Simulation summary

| crystal | symmetry | case | method | EA [eV] |
|---|---|---|---|---|
| Rb5H3Cl2 | C2/m | (100) surface, 12.5 Å film | HSE03 | 1.1 |